RPBE run on Cu at the coincidence interface of Ir(111) with bcc Ta(110), one solute atom per 0.77 nm², matched at 6:5 surface cells, rotated by 19.5°, Ta strained by 0.8% and -1.3% (remark: the same calculation in r2SCAN missed its lab check; an idealized interface, with no sites tried inside the Ta; the conductor would break within itself first) finished: Rice-Wang strengthening energy per solute atom (positive = strengthening, negative = embrittling), solute remaining on the Ta surface = -0.48 eV
RPBE run on Cu substituting for Co at the coincidence interface of Si-terminated CoSi2(111) with bcc Ta(110), A = 1.22 nm² per solute, coincidence lattice of 5:8 surface meshes, azimuthal rotation 24.7°, Ta strained by 0.5% and -1.5% (remark: the same calculation in r2SCAN missed its lab check; an idealized interface, with no sites tried inside the Ta; the conductor would break within itself first) finished: Rice-Wang strengthening energy per solute atom (positive = strengthening, negative = embrittling), solute remaining on the Ta surface = 0.22 eV
RPBE run on P substituting for Ni at the (111) twin boundary in MnP-type NiSi, one solute atom per 1.14 nm² (remark: not checked against measurements; the cut leaves faces that lie above the crystal's plain ones) finished: Rice-Wang ΔW_sep per solute, most favorable free-surface site on either side of the fracture (< 0 embrittling) = -2.24 eV
r²SCAN run on Si-site Co at the (113) twin boundary in the C54 phase of TiSi2, 1 solute atom per 0.72 nm², axes chosen with a < b < c (remark: not checked against measurements; the fracture surfaces are metastable; a lower, rearranged form isn't counted; may depend strongly on the coverage) finished: Rice-Wang ΔW_sep per solute, most favorable free-surface site on either side of the fracture (< 0 embrittling) = 0.65 eV, W_sep(segregated) − W_sep(clean), solute at the lowest-energy site on either fracture surface = 0.15 J/m^2, free-surface segregation energy ΔE_seg^FS in TiSi2, relative to the solute on a substitutional bulk site, for the most stable site on either fracture surface (negative = segregation favored) = -1.85 eV
PBEsol run on oxygen substituted for nitrogen at the (10-12) twin boundary in WC-structured TaN, solute coverage of one atom per 0.69 nm² (remark: not checked against measurements) finished: Rice-Wang ΔW_sep per solute, most favorable free-surface site on either side of the fracture (< 0 embrittling) = -1.37 eV
RPBE run on Na at the Cu(111)/bcc Ta(110) coincidence interface, A = 0.78 nm² per solute, coincidence lattice of 14:10 surface meshes, azimuthal rotation 10.2°, Ta strained by 3.1% and -2.7% (remark: the same calculation in r2SCAN missed its lab check; an idealized interface, with no sites tried inside the Ta; the conductor would break within itself first) finished: Rice-Wang strengthening energy per solute atom (positive = strengthening, negative = embrittling), solute remaining on the Ta surface = -1.95 eV
r²SCAN run on Cr at the bcc Mo Σ9 (221)[1-10] symmetric tilt GB, solute coverage of one atom per 0.89 nm² (remark: only its sign was checked against measurements) finished: Rice-Wang ΔW_sep per solute, most favorable free-surface site on either side of the fracture (< 0 embrittling) = 0.13 eV, W_sep(segregated) − W_sep(clean), solute at the lowest-energy site on either fracture surface = 0.02 J/m^2
PBEsol run on interfacial Sn at coincident Mo(110)/3C-SiC(111) (Si-terminated), one solute per 0.84 nm² of interface, lattice-matched at 6:5 surface cells with a 19.5° twist, mismatch strain of 2.3% and 0.2% taken up by SiC (remark: the same calculation in r2SCAN missed its lab check; an idealized interface, with no sites tried inside the SiC) finished: Rice-Wang strengthening energy per solute atom (positive = strengthening, negative = embrittling), solute remaining on the Mo surface = -2.46 eV
r²SCAN run on Sn-segregated Mo(110)/wz-AlN(000-1) coincidence interface, N-terminated, one solute per 0.84 nm² of interface, lattice-matched at 6:5 surface cells with a 19.5° twist, mismatch strain of 1.4% and -0.6% taken up by AlN (remark: this method missed its lab check; an idealized interface, with no sites tried inside the AlN; includes a transfer of charge that parted faces wouldn't have) finished: Rice-Wang ΔW_sep per solute, solute retained on the cleaved AlN surface (< 0 embrittling) = -3.44 eV, ΔW_sep (solute on the AlN fracture surface) = -0.65 J/m^2
PBEsol run on sodium at the coincidence-lattice interface of copper (111) with the (0001) face of β-phase Si3N4, one solute per 0.50 nm² of interface, lattice-matched at 9:1 surface cells with a 0° twist, mismatch strain of -0.3% and -0.3% taken up by Si3N4 (remark: the same calculation in r2SCAN missed its lab check; an idealized interface, with no sites tried inside the Si3N4; the conductor would break within itself first; the fracture surfaces are metastable) finished: Rice-Wang strengthening energy per solute atom (positive = strengthening, negative = embrittling), solute remaining on the Cu surface = -1.83 eV
PBEsol run on interstitial B at the metastable form of the coincidence interface of C54 TiSi2(001) with N-terminated wurtzite AlN(000-1), one solute atom per 0.79 nm², matched at 4:9 surface cells, rotated by 0.1°, AlN strained by 2.5% and 1.9%, with a the shortest axis and c the longest (remark: the same calculation in r2SCAN missed its lab check; an idealized interface, with no sites tried inside the AlN; the clean interface may be only metastable; the conductor would break within itself first; the fracture surfaces are metastable; includes a transfer of charge that parted faces wouldn't have) finished: Rice-Wang ΔW_sep per solute, solute retained on the cleaved AlN surface (< 0 embrittling) = -3.30 eV
RPBE run on Mo-doped Σ3 (112)[1-10] symmetric tilt grain boundary in bcc W, solute coverage of one atom per 0.74 nm² (remark: only its sign in r2SCAN was checked against measurements) finished: Rice-Wang ΔW_sep per solute, most favorable free-surface site on either side of the fracture (< 0 embrittling) = -0.28 eV
r²SCAN run on Cu substitution for Al at the coincidence-lattice interface between RuAl(110) and O-terminated α-quartz SiO2(0001), one solute per 1.26 nm² of interface, lattice-matched at 10:6 surface cells with a 0° twist, mismatch strain of 1.1% and -1% taken up by SiO2 (remark: this method missed its lab check; an idealized interface, with no sites tried inside the SiO2; the partner has distorted; may not be fully relaxed; the host has moments that may be an artifact; the interface was relaxed in a higher electronic state; the conductor would break within itself first; the fracture surfaces are metastable; the bare oxygen-rich face may have a lower form) finished: Rice-Wang ΔW_sep per solute, solute retained on the cleaved RuAl surface (< 0 embrittling) = -0.61 eV, ΔW_sep (solute on the RuAl fracture surface) = -0.08 J/m^2
r²SCAN run on Y in fcc Cu at the Σ = 11 symmetric tilt boundary, GB plane (113), rotation axis [1-10], solute coverage of one atom per 0.85 nm² (remark: only its sign was checked against measurements) finished: Rice-Wang ΔW_sep per solute, most favorable free-surface site on either side of the fracture (< 0 embrittling) = -1.32 eV, W_sep(segregated) − W_sep(clean), solute at the lowest-energy site on either fracture surface = -0.25 J/m^2
r²SCAN run on Mo(110)/BCC Ta(110) coincidence interface doped with Zn, A = 0.63 nm² per solute, coincidence lattice of 9:8 surface meshes, azimuthal rotation 19.5°, Ta strained by 1.1% and 1.1% (remark: this method missed its lab check; an idealized interface, with no sites tried inside the Ta; an atom of the conductor has entered the other material) finished: Rice-Wang strengthening energy per solute atom (positive = strengthening, negative = embrittling), solute remaining on the Mo surface = -1.40 eV, solute-induced change in work of separation, with the solute on the Mo side after fracture = -0.36 J/m^2
RPBE run on substitutional W on the Sc site at the Al3Sc(111)/Ti(0001) coincidence interface, A = 0.87 nm² per solute, coincidence lattice of 1:4 surface meshes, azimuthal rotation 0°, Ti strained by -1.6% and -1.6% (remark: the same calculation in r2SCAN missed its lab check; an idealized interface, with no sites tried inside the Ti; the conductor would break within itself first) finished: Rice-Wang ΔW_sep per solute, solute retained on the cleaved Al3Sc surface (< 0 embrittling) = 0.16 eV
RPBE run on Mn substituting for Ni at the Σ3 (111)[1-10] symmetric tilt grain boundary in fluorite NiSi2, one solute atom per 0.88 nm² (remark: not checked against measurements) finished: Rice-Wang ΔW_sep per solute, most favorable free-surface site on either side of the fracture (< 0 embrittling) = -1.00 eV
PBEsol run on fcc Rh Σ3(112)[1-10] symmetrical tilt grain boundary with Ag solute, solute coverage of one atom per 0.71 nm² (remark: only its sign in r2SCAN was checked against measurements) finished: Rice-Wang ΔW_sep per solute, most favorable free-surface site on either side of the fracture (< 0 embrittling) = -1.12 eV
RPBE run on Al-substituting Co at the [001] symmetric tilt Σ5 (310) grain boundary in CsCl-type RhAl, solute coverage of one atom per 0.84 nm² (remark: not checked against measurements) finished: Rice-Wang ΔW_sep per solute, most favorable free-surface site on either side of the fracture (< 0 embrittling) = 0.40 eV
r²SCAN run on fluorine at the coincidence-site-lattice interface between ruthenium (0001) and titanium (0001), A = 1.01 nm² per solute, coincidence lattice of 16:13 surface meshes, azimuthal rotation 13.9°, Ti strained by 2.2% and 2.2% (remark: this method missed its lab check; an idealized interface, with no sites tried inside the Ti; a lower structure may exist; a lower, rearranged form isn't counted; the conductor would break within itself first) finished: Rice-Wang strengthening energy per solute atom (positive = strengthening, negative = embrittling), solute remaining on the Ru surface = 0.40 eV, solute-induced change in work of separation, with the solute on the Ru side after fracture = 0.06 J/m^2
r²SCAN run on F interstitial segregant at the (114)[1-10] symmetrical tilt grain boundary in C11b-type WSi2, solute coverage of one atom per 0.82 nm² (remark: not checked against measurements; on the faces it's nearly two separate defects) finished: Rice-Wang ΔW_sep per solute, no solute migration to a better surface site after cleavage (< 0 embrittling) = -3.41 eV, ΔW_sep (solute at its as-cleaved surface site) = -0.67 J/m^2, ΔE_seg,FS of an interstitial solute from bulk WSi2, no solute repositioning after cleavage (negative if bound) = -6.89 eV
RPBE run on S replacing Al at the θ-CuAl2(001)/WC-type TaN(0001) coincidence interface (Al-terminated CuAl2, Ta-terminated TaN), one solute per 1.08 nm² of interface, lattice-matched at 3:15 surface cells with a 15° twist, mismatch strain of 0.1% and -3.7% taken up by TaN (remark: the same calculation in r2SCAN missed its lab check; an idealized interface, with no sites tried inside the TaN; the conductor would break within itself first; the fracture surfaces are metastable) finished: Rice-Wang ΔW_sep per solute, solute retained on the cleaved CuAl2 surface (< 0 embrittling) = -1.86 eV
r²SCAN run on Si impurity at the Σ5 (210)[001] symmetric tilt grain boundary in face-centered cubic Al, solute coverage of one atom per 0.89 nm² (remark: only its sign was checked against measurements) finished: Rice-Wang ΔW_sep per solute, most favorable free-surface site on either side of the fracture (< 0 embrittling) = -0.24 eV, W_sep(segregated) − W_sep(clean), solute at the lowest-energy site on either fracture surface = -0.04 J/m^2
r²SCAN run on silicon segregated at the Cu(001)∥TiN(001) coincidence interface, one solute per 0.83 nm² of interface, lattice-matched at 13:9 surface cells with a 33.7° twist, mismatch strain of 1.5% and 1.5% taken up by TiN (remark: this method missed its lab check; an idealized interface, with no sites tried inside the TiN) finished: Rice-Wang ΔW_sep per solute, solute retained on the cleaved TiN surface (< 0 embrittling) = 1.27 eV, ΔW_sep (solute on the TiN fracture surface) = 0.24 J/m^2